Simulation summary

* VCrIn2O6 (R3): r²SCAN+U V 3d orbital occupancy per atom 3.1, vanadium 3d band centre (filled states only, valence band top at zero) -2.18 eV, O 2p orbital occupancy per atom 5.0, oxygen 2p band centre (filled states only, valence band top at zero) -3.94 eV
* PrNiGe2 (Cmcm): DFT (r2SCAN) Pr 5d orbital occupancy per atom 2.3, occupied Pr 5d band center relative to the Fermi level -2.66 eV, Ni 3d orbital occupancy per atom 8.9, occupied Ni 3d band center relative to the Fermi level -2.23 eV, Ge 4s orbital occupancy per atom 1.4, occupied Ge 4s band center relative to the Fermi level -8.96 eV
* Cs3Rb4AgF8 (C2/m): DFT (r2SCAN) F 2p orbital occupancy per atom 5.8, fluorine 2p band centre (filled states only, valence band top at zero) -2.00 eV
* C10H14ClN5O4 (P21/m): r²SCAN+rVV10 N 2p orbital occupancy per atom 3.6, nitrogen 2p band centre (filled states only, valence band top at zero) -6.44 eV, Cl 3p orbital occupancy per atom 5.7, chlorine 3p band centre (filled states only, valence band top at zero) -0.30 eV
* Sc2VO8As (I-4m2): DFT (r2SCAN) Sc 3d orbital occupancy per atom 1.1, scandium 3d band centre (filled states only, valence band top at zero) -2.66 eV, V 3d orbital occupancy per atom 2.9, vanadium 3d band centre (filled states only, valence band top at zero) -3.20 eV, As 4s orbital occupancy per atom 0.5, arsenic 4s band centre (filled states only, valence band top at zero) -8.23 eV
* Ga5AuCa (P4/mmm): DFT (r2SCAN) Au 5d orbital occupancy per atom 9.4, occupied Au 5d band center relative to the Fermi level -6.10 eV, Ga 4s orbital occupancy per atom 1.3, occupied Ga 4s band center relative to the Fermi level -6.10 eV, Ga 4p orbital occupancy per atom 2.1, occupied Ga 4p band center relative to the Fermi level -3.59 eV
* Pt4Rh2Sb (C2/m): DFT (r2SCAN) Sb 5p orbital occupancy per atom 3.1, occupied Sb 5p band center relative to the Fermi level -5.47 eV
* Eu2BN2Cl (R-3m): DFT (r2SCAN) N 2p orbital occupancy per atom 4.1, occupied N 2p band center relative to the Fermi level -4.88 eV, Cl 3p orbital occupancy per atom 5.4, occupied Cl 3p band center relative to the Fermi level -6.81 eV
* Ta2Bi2CaO9 (C2/m): DFT (r2SCAN) Bi 6s orbital occupancy per atom 1.8, bismuth 6s band centre (filled states only, valence band top at zero) -8.30 eV, Bi 6p orbital occupancy per atom 1.3, bismuth 6p band centre (filled states only, valence band top at zero) -3.36 eV, Ta 5d orbital occupancy per atom 2.3, tantalum 5d band centre (filled states only, valence band top at zero) -4.02 eV
* ZnRuTi (I4mm): DFT (r2SCAN) Ti 3d orbital occupancy per atom 2.9, titanium 3d band centre (filled states only, valence band top at zero) -2.34 eV, Ru 4d orbital occupancy per atom 7.6, ruthenium 4d band centre (filled states only, valence band top at zero) -2.71 eV, Zn 3d orbital occupancy per atom 9.9, zinc 3d band centre (filled states only, valence band top at zero) -7.48 eV
* Nb6SrRb2Cl18 (R-3): r²SCAN+rVV10 Rb 4p orbital occupancy per atom 6.0, rubidium 4p band centre (filled states only, valence band top at zero) -11.02 eV, Nb 4d orbital occupancy per atom 3.8, niobium 4d band centre (filled states only, valence band top at zero) -3.10 eV, Cl 3p orbital occupancy per atom 5.4, chlorine 3p band centre (filled states only, valence band top at zero) -4.26 eV
* NbAmCu2Ra2O8 (P4/mmm): r²SCAN+U Nb 4d orbital occupancy per atom 2.6, occupied Nb 4d band center relative to the Fermi level -5.27 eV, O 2p orbital occupancy per atom 5.1, occupied O 2p band center relative to the Fermi level -3.63 eV
* Ca2TiIr4Si3 (P-4m2): DFT (r2SCAN) Ti 3d orbital occupancy per atom 2.8, occupied Ti 3d band center relative to the Fermi level -2.64 eV, Ir 5d orbital occupancy per atom 8.2, occupied Ir 5d band center relative to the Fermi level -3.39 eV, Si 3p orbital occupancy per atom 3.0, occupied Si 3p band center relative to the Fermi level -4.22 eV
* ScY2SbO7 (Imma): DFT (r2SCAN) Sb 5p orbital occupancy per atom 1.0, antimony 5p band centre (filled states only, valence band top at zero) -4.94 eV, O 2p orbital occupancy per atom 5.0, oxygen 2p band centre (filled states only, valence band top at zero) -2.44 eV
* C14H14Br2NbO4 (C2/c): r²SCAN+rVV10 Nb 4d orbital occupancy per atom 3.3, niobium 4d band centre (filled states only, valence band top at zero) -2.74 eV, H 1s orbital occupancy per atom 0.7, hydrogen 1s band centre (filled states only, valence band top at zero) -6.87 eV, C 2p orbital occupancy per atom 2.7, carbon 2p band centre (filled states only, valence band top at zero) -6.14 eV
* BiIn4SnSe8 (R3m): r²SCAN+rVV10 Bi 6s orbital occupancy per atom 2.0, occupied Bi 6s band center relative to the Fermi level -11.26 eV, Bi 6p orbital occupancy per atom 2.3, In 5s orbital occupancy per atom 1.1, occupied In 5s band center relative to the Fermi level -6.52 eV, In 5p orbital occupancy per atom 1.6
* Na3CoO3 (P-1): r²SCAN+U Co 3d orbital occupancy per atom 6.9, cobalt 3d band centre (filled states only, valence band top at zero) -4.00 eV, O 2p orbital occupancy per atom 5.2, oxygen 2p band centre (filled states only, valence band top at zero) -1.92 eV
* SnNi4U (F-43m): DFT (r2SCAN) Sn 5s orbital occupancy per atom 1.2, occupied Sn 5s band center relative to the Fermi level -8.25 eV, Sn 5p orbital occupancy per atom 2.6, occupied Sn 5p band center relative to the Fermi level -3.96 eV
* PtRhW2 (P4/mmm): DFT (r2SCAN) W 5d orbital occupancy per atom 4.9, occupied W 5d band center relative to the Fermi level -3.28 eV, Rh 4d orbital occupancy per atom 8.2, occupied Rh 4d band center relative to the Fermi level -3.53 eV, Pt 5d orbital occupancy per atom 8.7, occupied Pt 5d band center relative to the Fermi level -4.75 eV
* AuTe2Se (C2/m): r²SCAN+rVV10 Se 4p orbital occupancy per atom 4.3, occupied Se 4p band center relative to the Fermi level -2.88 eV
* BiIn4Au3Ba2 (P-4m2): DFT (r2SCAN) In 5p orbital occupancy per atom 2.4, occupied In 5p band center relative to the Fermi level -2.71 eV, Bi 6s orbital occupancy per atom 1.7, occupied Bi 6s band center relative to the Fermi level -11.15 eV, Bi 6p orbital occupancy per atom 3.5, occupied Bi 6p band center relative to the Fermi level -3.28 eV
* RuScBa2O6 (Fm-3m): DFT (r2SCAN) Ba 5p orbital occupancy per atom 5.9, barium 5p band centre (filled states only, valence band top at zero) -10.94 eV, Sc 3d orbital occupancy per atom 1.3, scandium 3d band centre (filled states only, valence band top at zero) -3.24 eV, Ru 4d orbital occupancy per atom 5.6, ruthenium 4d band centre (filled states only, valence band top at zero) -4.27 eV
* Ba6Rh2Te (P-31m): DFT (r2SCAN) Ba 5p orbital occupancy per atom 6.0, occupied Ba 5p band center relative to the Fermi level -14.16 eV, Rh 4d orbital occupancy per atom 9.1, occupied Rh 4d band center relative to the Fermi level -1.65 eV, Te 5s orbital occupancy per atom 1.9, occupied Te 5s band center relative to the Fermi level -11.18 eV
* Li2RbSbI6 (R-3): r²SCAN+rVV10 Rb 4p orbital occupancy per atom 6.0, rubidium 4p band centre (filled states only, valence band top at zero) -10.34 eV, Sb 5s orbital occupancy per atom 2.0, antimony 5s band centre (filled states only, valence band top at zero) -7.90 eV, Sb 5p orbital occupancy per atom 2.4, I 5p orbital occupancy per atom 5.5